r2SCAN+rVV10 gives the (210) surface of CdIn6Sb4Se4 (F-43m) (remark: perhaps lowered by a distortion) a surface energy σ of 0.51 J m-2. r2SCAN meta-GGA gives the (120) facet of vanadium oxide VO (Pmmn, no. 59) a surface energy σ of 2.05 J m-2.